RPBE//rev-vdW-DF2 gives the reaction CO* → C* + O* on Mo(110) precovered with 10.7 O per nm² (1.12 nm² cell) (remark: not checked against measurements; the layer has a lower arrangement that the search missed) a surface reaction energy ΔE, each adsorbate in its own cell of -0.89 eV.